Computed values

[r²SCAN molecular dynamics] bare Pt(111), one impact of a neutral 6.8 eV Xe atom, incident at 30° from the normal, on a line that passes 2.00 Å from Pt at the top and 1.15 Å from Pt at the top, slab at 0 K, depths below the host's highest atom, negative above it (remark: one trajectory, not a mean): E_kin of the slab at 1.3 fs = 0.00 eV, E_kin of the slab at 24 fs = 0.00 eV, E_kin of the slab at 44.4 fs = 0.00 eV, E_kin of the slab at 64.9 fs = 0.00 eV, E_kin of the slab at 86.4 fs = 0.06 eV, E_kin of the slab at 118.7 fs = 1.31 eV